First-principles data

compound & symmetry & system & measured & functional & cell length c [Å] & density [g/cm^3] & nearest-neighbor distance averaged over all atoms [Å] & minimum distance from Se to its nearest neighbors [Å] & longest Se–X distance (X = first-shell neighbor) [Å] & avg. transverse strain ε$_{T}$ [%] \\
\hline
Mo$_{3}$InSe$_{3}$ & P6$_{3}$/m & +3% uniaxial strain parallel to [11$\bar{2}$0] & unstrained Mo3InSe3 (P63/m): a = 8.88, c = 4.49 Å & PBE & 4.511 & 6.508 & 2.740 & 2.623 & 2.712 & -0.849 \\